antifluorite sodium monosulfide (#225) was studied in r²SCAN, where its mean Bader charge (Na) equals 0.83 e and its mean Bader charge (S) equals -1.66 e.
monoclinic Hf4InN (#10) was studied in r²SCAN, where its mean Bader charge (Hf) equals 0.74 e, its mean Bader charge (In) equals -0.94 e and its mean Bader charge (N) equals -2.03 e.